Simulation summary

- cubic zinc telluride, +1% isotropic strain within the (001) plane: PET-OMat-S (machine-learned potential) E$_{strained}$ − E$_{unstrained}$ 0.847 meV/atom, average in-plane stress (tensile positive) 0.460 GPa
- WSeTe, sheet: PBE calculated bandgap 1.47 eV
- monoclinic Ge$_{3}$Cl$_{8}$ (#14), uniaxial strain ε = +0.8% along [010]: rev-vdW-DF2 maximum distance from Ge to its first-shell neighbors 2.492 Å, average strain perpendicular to the loading direction -0.194 %
- hexagonal MoVS$_{4}$ (#187), uniaxial strain ε = -1% along [1$\bar{1}$00]: rev-vdW-DF2 average strain perpendicular to the loading direction 0.207 %
- rhombohedral Fe$_{5}$Mn$_{3}$Pt$_{2}$ (#166): PBE calculated bandgap 0.00 eV
- monoclinic W$_{2}$MoS$_{3}$Se$_{3}$ (#8): HSE06@PBE calculated bandgap 1.29 eV
- cubic boron arsenide (#216): LDA average electronic part of the relative permittivity 9.647, static refractive index n(0) averaged over directions 3.106, birefringence Δn (n$_{e}$ − n$_{o}$) 0.000 [observed: refractive index 3.04 (zincblende, at 908 nm)]
- cubic CdMg$_{2}$Sn (#216): LDA mean Fermi velocity ⟨v$_{F}$⟩ 9.247 10⁵ m/s